Simulation summary

polar orthorhombic zirconia, chlorine at an interstitial site; HSE (remark: a lower state may be missing; the guest may have taken a host atom's site; the host's gap may be too narrow; this method missed its lab check); charge-state transition level (+1/-1) referenced to the VBM: 2.22 eV; charge-state transition level (+1/-1) under the CBM: 3.31 eV; charge-state transition level (-1/-2) referenced to the VBM: 4.93 eV; charge-state transition level (-1/-2) under the CBM: 0.60 eV
N on S's site beside N on S's site in the same plane in free-standing monolayer 2H-WS2; dielectric-dependent range-separated hybrid r2SCAN (remark: such values missed their lab check); charge-state transition level (0/-1) referenced to the VBM: 1.43 eV; charge-state transition level (0/-1) under the CBM: 1.50 eV; (0/-1) charge transition level relative to the vacuum level: -5.00 eV; charge-state transition level (-1/-2) referenced to the VBM: 2.50 eV; charge-state transition level (-1/-2) under the CBM: 0.43 eV; (-1/-2) charge transition level relative to the vacuum level: -3.93 eV